{"compound": "CdPaI2F6", "space_group": "Cmmm", "method": "r2SCAN+rVV10", "distance between the nearest protactinium and fluorine atoms [Å]": 2.03, "distance between the nearest cadmium and fluorine atoms [Å]": 2.40, "distance between the nearest cadmium and iodine atoms [Å]": 2.75}
{"compound": "C8H8Cl2CuNO2", "space_group": "P-1", "method": "r2SCAN+rVV10", "effective hole mass 12° away from the [10−1] direction [m0]": 42}